As1 Cu1 Ge1 Zr1(100) surface (#129), 5.5-Å-thick slab | DFT (LDA) | density of states within about 0.2 eV of the Fermi energy 0.746 states/eV per atom
Ni1 Ru3 Y4, thin (100)-oriented layer, around 7 Å thick, {110} surface in the parent cubic setting, substitutional Co on the outermost Ni sites | DFT-PBEsol (remark: doubtful) | density of states within about 0.2 eV of the Fermi energy 1.310 states/eV per atom